2H-MoS<sub>2</sub> (P6<sub>3</sub>/mmc), carbon-tungsten pair (C<sub>S</sub>–W<sub>Mo</sub>), 2H polytype, experimental lattice constants, charge state 0
functional: r2SCAN
remark: such values missed their lab check, which had only other elements
initial-state ΔBE(S 2p) vs. defect-free crystal (single atom at r = 2.3 Å from defect center): 0.08 eV
initial-state Mo 3d BE shift vs. the perfect crystal (avg. of 2 atoms, 2.4 Å from defect center): -0.19 eV
initial-state S 2p BE shift vs. the perfect crystal (avg. of 2 atoms, 2.6 Å from defect center): -0.01 eV
initial-state S 2p BE shift vs. the perfect crystal (avg. of 2 atoms, 3.1 Å from defect center): -0.04 eV
initial-state Mo 3d BE shift vs. the perfect crystal (avg. of 2 atoms, 3.3 Å from defect center): -0.06 eV
initial-state ΔBE(S 2p) vs. defect-free crystal (single atom at r = 3.4 Å from defect center): -0.04 eV